DFT results

tetragonal ordered Mg2Sc3Hf0.5Zr0.5 [I4/mmm, #139] by PET-MAD-S 1.6 (machine-learned potential) => VRH shear modulus G 24.55 GPa, isotropic Young's modulus in the Voigt–Reuss–Hill (VRH) scheme 63.73 GPa, highest Γ-point phonon frequency of the simulation cell 246.0 1/cm, formation energy referenced to the P4/mmm phases of Mg2Sc3Hf and Mg2Sc3Zr -0.270 meV atom⁻¹, Poisson's ratio (Voigt–Reuss–Hill average) 0.298, polycrystalline longitudinal elastic wave velocity vl 4.790 km/s
orthorhombic CoGa2 (001) [Cmcm, #63], slab thickness = 6.9 Å by HISS => work function 4.43 eV
V2W3Sn [Cmmm] by DFT (r2SCAN) => theoretical density 13.64 g cm⁻³, average nearest-neighbor distance 2.687 Å, a-axis lattice constant 4.371 Å, b-axis length 13.07 Å, c 3.291 Å, mean V–neighbor distance (8 nearest neighbors) 2.712 Å
monoclinic MgHg3Zn2S6 [Cm, #8], neutral Va_S (next to 3 Hg and 1 Zn), 36-atom supercell, referenced to the pure elements by PET-OMAD-S (machine-learned potential) => defect formation enthalpy ΔHf 1.59 eV
CrB-type ScSi (100), slab thickness = 7.9 Å by DFT (LDA) (remark: doubtful: it includes the strain energy of another functional's geometry) => surface formation energy 2.16 J/m²
rhombohedral Cd6HgS5Se2 [R3m, #160], neutral Va_S (site 5 of 5), 42-atom supercell, referenced to the pure elements by PET-MAD-S 1.6+D3(BJ) (machine-learned potential) => defect formation enthalpy ΔHf 3.13 eV
tetragonal AgAl (100) [P4/nmm, #129], slab thickness = 5.7 Å by PET-OMAD-S (machine-learned potential) => surface formation energy 1.14 J/m²
Pb3Si3C4Ge2 [Cm] by PET-OMat-S (machine-learned potential) => B0 75 GPa
monoclinic ordered Cs2TlRhBr0.5Cl5.5 [Pm, #6], near pair by hybrid DFT (HSE06) => theoretical widest DOS gap near the Fermi level EF 2.844 eV, theoretical energy of the lowest unoccupied state relative to the highest occupied state 2.844 eV, E_int of the pair (< 0 for attraction) -0.005 eV
FeIr7 [I4/mmm] by hybrid DFT (HSE06) => average DOS within approximately ±0.4 eV of the Fermi level 0.578 states/eV per atom, max. atomic spin moment ms 3.732 Bohr magnetons
Cs4Au2Cu2TeSe2S [P1] by PET-OMAD-S (machine-learned potential) => B0 15 GPa
tetragonal Co2B [I4/mcm, #140] by PBEsol+DMFT => largest long-lived d-shell local moment in the paramagnetic state 0.457 Bohr magnetons, largest instantaneous d-shell magnetic moment 1.494 Bohr magnetons, m*/m_band 1.776
orthorhombic BaCoSi2 (100) [Pmmn, #59], slab thickness = 9.7 Å by rev-vdW-DF2 => work function 3.26 eV
orthorhombic Ti5Ru6Al (001) [Immm, #71], slab thickness = 6.4 Å by hybrid DFT (HSE06) => work function 4.72 eV
DyCuAl [P-62m] by HSEsol => theoretical band gap 0.00 eV
tetragonal Cu4Ni [I4/m, #87] by rev-vdW-DF2 => average DOS within approximately ±0.4 eV of the Fermi level 0.485 states/eV per atom
FeNi6 [I4/mmm] by PBEsol+DMFT => largest long-lived d-shell local moment in the paramagnetic state 2.328 Bohr magnetons, largest instantaneous d-shell magnetic moment 2.666 Bohr magnetons
orthorhombic Ca2Rh3CuSb4 [C222, #21], Na_Ca, 1/6 substitution by DFT (r2SCAN) => a-axis lattice constant 6.382 Å, b-axis length 6.386 Å, c 10.51 Å, mean dopant-site bond length (CN = 18) 3.521 Å, volume change per atom 0.025 %
tetragonal Ca2PdZn4Si3 [P-4m2, #115], Ga_Zn (site 3 of 3), 1/12 substitution by hybrid DFT (HSE06) => average DOS within approximately ±0.4 eV of the Fermi level 0.236 states/eV per atom
KOsOBr4 [C2/m], sheet, 2 layers by r²SCAN+rVV10 (remark: doubtful) => net magnetization 0.03 μB/atom
tetragonal YGe2TaO8 [I-4m2, #119], neutral Va_Ge (site 1 of 2), 36-atom simulation cell by hybrid DFT (HSE06) (remark: doubtful) => theoretical widest DOS gap near the Fermi level EF 2.563 eV
hexagonal Zr2N2Se (10-11) [P6_3/mmc, #194], slab thickness = 9.2 Å by DFT-PBEsol => CBM depth below vacuum 4.60 eV
hexagonal NbCuSe2 [P6_3mc, #186] by DFT-PBEsol => average DOS within approximately ±0.4 eV of the Fermi level 0.100 states/eV per atom
orthorhombic YAlC (110) [Cmcm, #63], slab thickness = 16.2 Å by vdW-DF-cx => average DOS within approximately ±0.2 eV of the Fermi level 0.408 states/eV per atom
PtSe [P42/m], (101) surface, 9.6 Å film by sX-LDA => CBM depth below vacuum 5.29 eV
monoclinic MgLu2TiO6 (010) [P2_1/c, #14], slab thickness = 8.3 Å by SevenNet-l3i5 (machine-learned potential) => surface formation energy 1.26 J/m²
Cu3NiTe3Se [R3m] by DFT (LDA) (remark: doubtful: it includes the strain energy of another functional's geometry) => E_form 0.01 eV atom⁻¹
tetragonal ordered CdSe0.5Te0.5 [I-42d, #122] by DFT (r2SCAN) => elastic tensor component C33 57.52 GPa, elastic tensor component C44 21.40 GPa, Poisson's ratio (Voigt–Reuss–Hill average) 0.355, polycrystalline longitudinal elastic wave velocity vl 3.420 km/s, vt (polycrystal) 1.619 km/s, Debye characteristic temperature from elastic data 171.0 K
Ti3Ga2N [P4132] by DFT-PBEsol (remark: without LO-TO splitting) => highest Γ-point phonon frequency 563 1/cm
Ca4FeMn2C5 [C2/m] by hybrid DFT (HSE06) (remark: doubtful) => cell volume per atom 17.7 Å³/atom
rhombohedral CoNi5Al9 [R3, #146] by PET-OMat-S (machine-learned potential) => B0 133 GPa
orthorhombic Cu2SiS3 [Cmc2_1, #36], Pd_Cu, 1/12 substitution by DFT-PBEsol (remark: doubtful) => net spin magnetic moment per cell 0.345 Bohr magnetons, max. atomic spin moment ms 0.103 Bohr magnetons